| Formula | Case | Method | In-P bond distance (bond to the leaving group) [Å] | Imag. freq. (abs. value) [cm-1] |
|---|---|---|---|---|
| first transition state in the aqueous acid hydrolysis of the In-P bond of In(OH)2(H2O)-PH2 (a cluster model of InP) with H3O⁺ | 4 further explicit waters, etchant at 1 mol/L, hydrolysis; at this point: H transfer | B3LYP-D4/C-PCM | 2.528 | 1100 |